Calculated properties

At the PET-OMAD-S (machine-learned potential) level, orthorhombic ordered Sn0.5Ge0.5S1.5Se0.5 (space group Ima2) (+3% biaxial strain parallel to (001)) shows a strain energy of 10.16 meV atom⁻¹ and a ⟨σ∥⟩ (tension positive) of 2.345 GPa.